Calculated properties

crystal & symmetry & functional & remark & result \\
\hline
Ti4Ta2Zn3C3 & C2/c & r2SCAN & - & Ti 3d PDOS at EF (states/eV/Ti atom) 0.73; Ta 5d PDOS at EF (states/eV/Ta atom) 0.50; Zn 3d PDOS at EF (states/eV/Zn atom) 0.018; C 2p PDOS at EF (states/eV/C atom) 0.065 \\
NiCoFeO4 & Imma & r²SCAN+U & - & electron effective mass m* 6.10 m_0 \\
C11H17NO5 & P21 & r²SCAN+rVV10 shifted to the HSE06 gap & - & zero-frequency electronic refractive index 1.56; high-frequency dielectric constant ε∞ 2.43; index of refraction n for 589 nm light 1.57; optical birefringence (λ → ∞) 0.039; birefringence at 589 nm 0.042; Abbe number Vd 66 \\
Cs2Ga2As2O7 & Imm2 & r²SCAN shifted to the HSE06 gap & - & photon energy at which the direct absorption coefficient reaches 1 μm⁻¹ 5.13 eV; calculated absorption threshold measured from the band-gap energy 0.22 eV; photon energy at which the direct absorption coefficient reaches 10 μm⁻¹ 5.48 eV; direct contribution to the absorption coefficient at 589 nm 0.00 per μm; photovoltaic efficiency limit of a 0.5 μm film from direct optical transitions 0.0 % \\
C10H16Cl4CoN6O2 & C2/c & r²SCAN+rVV10 & - & spin splitting between the valence band edges 0.84 eV; conduction band edge splitting ΔEc between spin channels 0.18 eV \\
C2H9Ag2N2S3Sb & Pc & r²SCAN+rVV10 & - & conduction-band effective mass at 7° from the a axis 0.46 m_0; electron effective mass along a direction 7° from the reciprocal axis c* 3.3 m_0; electron mass parallel to the b-axis 25 m_0 \\
Sc2Mg3Pd4 & P-3m1 & r2SCAN & - & small-sphere absorption in water over the 400–700 nm range 27 μm²/μm³; small-sphere absorption in water over the 700–1350 nm range 5.6 μm²/μm³ \\
Cu3GeF8 & C222 & r²SCAN+U & - & average net Bader charge per Cu atom 1.04 e; average net Bader charge per Ge atom 2.78 e; average net Bader charge per F atom -0.74 e \\
Sr3Au4Zn2In2 & P-3m1 & r2SCAN & metallic, and in good metals electrons carry most of the heat & Pugh's ratio B/G 3.38; longitudinal acoustic velocity 2.90 km s⁻¹; speed of sound (transverse waves) 1.34 km s⁻¹; average sound velocity 1.51 km s⁻¹; ΘD 152 K; glass limit of κ_lat 0.35 W/m-K \\
AgPd2O3 & P-3m1 & r2SCAN & - & shear modulus G 29.9 GPa; elastic modulus (E) 81.0 GPa; Poisson's ratio σ 0.35; density 7.66 g/cm3; B 88.5 GPa; universal anisotropy index A^U 2.4 \\
Li2CeCmMo4O16 & P-4 & r²SCAN+U shifted to the HSE06 gap & - & zero-frequency electronic refractive index 2.08; high-frequency dielectric constant ε∞ 4.33; index of refraction n for 589 nm light 2.14; optical birefringence (λ → ∞) 0.057; birefringence at 589 nm 0.059; photon energy at which the direct absorption coefficient reaches 1 μm⁻¹ 2.91 eV \\
AgHBr3 & P-1 & HSE06 & - & calculated lowest direct bandgap 2.35 eV; calculated band gap in the presence of spin-orbit coupling 2.29 eV \\